Simulation summary

* Ba3PbBi4O12 [R-3]: DFT (r2SCAN) volume 16.4 Å³/atom
* ScTi5N3 [Pmn21]: DFT (r2SCAN) shear modulus 125 GPa, Young's modulus 311 GPa
* Ir16ZnAl15 [Fm-3m]: DFT (r2SCAN) shear modulus 136 GPa, Young's modulus 347 GPa
* CaYNiGa3 [P-4m2]: DFT (r2SCAN) bulk modulus 69 GPa
* ordered GaAs0.25P0.75 [P-43m]: r2SCAN+rVV10 density 4.49 g/cm³, energy above competing phases 6 meV/atom, cohesive energy 3.72 eV/atom
* Hg2InGa2AlS8 [C2]: DFT (r2SCAN) volume 23.8 Å³/atom
* Ba15Cu8CdW8O48 [P-4m2]: r2SCAN+U net magnetic moment 0.00 μB/atom
* Sr3LaAsSe3 [I-43m]: hybrid DFT (HSE06) computed least direct gap 1.83 eV, computed band gap with spin-orbit coupling 1.73 eV
* La2Co2Si2I [P-4m2]: DFT (r2SCAN) density 5.76 g/cm³, cohesive energy 4.89 eV/atom, states at Fermi level 0.488 per eV per atom
* Zn4Be3Si3O13 [P-43n]: DFT (r2SCAN) volume 10.8 Å³/atom
* K5TlBi4Se2S8 [R-3m]: r2SCAN+rVV10 computed band gap 1.05 eV
* MgCdZnF6 [P42nm]: HSEsol net magnetic moment 0.00 μB/atom